Calculated properties

According to DFT (PBE), BiK2NbO6 in Pm (in the K2TaNbO6 lattice) (remark: doubtful) has a density of states within about 0.2 eV of the Fermi level of 0.060 states/eV per atom.

At the DFT (PBEsol) level, an isolated sheet of PtS2Se2Sn shows an electron affinity of 4.73 eV.